cubic ordered Hg0.75Cd0.25Te [P-43m, #215] / r²SCAN+rVV10 / calculated band gap 0.00 eV
cubic NbRuSb [F-43m, #216] / HSE06+D3 / calculated band gap 0.97 eV
LuInSe2 [R-3m] / G0W0 with spin-orbit coupling / calculated band gap 1.26 eV
tetragonal ordered Mg0.4Zn0.6Se0.2S0.8 [I-4m2, #119] / HSE06 / calculated band gap 3.53 eV
cubic thallium hexafluoroaluminate [Fm-3m, #225] / HSE06 / calculated band gap 4.65 eV
rhombohedral BiClSr2 [R-3m, #166] / r²SCAN+rVV10 / calculated band gap 0.95 eV
rhombohedral Ba2BiCl [R-3m, #166] / HSE06 / calculated band gap 1.25 eV
orthorhombic F7KSc2 [Cmmm, #65] / HSE06 / calculated band gap 8.34 eV